ordered Cs₀.₅K₀.₅I (No. 166) was studied in r2SCAN shifted to the HSE06 gap + spin-orbit coupling, where its onset of direct absorption at 1 per μm equals 4.66 eV, its computed onset above band gap equals 0.03 eV, its onset of direct absorption at 10 per μm equals 5.32 eV, its direct absorption at 589 nm equals 0.00 per μm and its efficiency of an ideal solar cell 0.5 μm thick by direct absorption equals 0.0 %.